Calculated properties

A surface O atom (bonded to Si, and to Sb of the adsorbate; 0.3 Å below the adsorbate-free surface's top heavy atom) beside the adsorbed product of the step O-H* + Sb(OEt)3 → O-Sb(OEt)2* + EtOH on (101)-oriented α-cristobalite SiO2 with a single-silanol surface concentration of 4.9 × 10¹⁴ cm⁻² (surface coverage 0.61 nm⁻²) was studied in HSE06 ΔSCF on r²SCAN+rVV10 geometries (remark: its lab check passed, but had no case like this; the product may have lower forms; less sure, as electrons probably drifted into a level that the hole pulls down), where its O 1s binding energy (referenced to the vacuum level of the adsorbate-free surface, calibrated to one measured line) equals 536.97 eV and its O 1s chemical shift referenced to the substrate's own O 1s line equals -0.98 eV.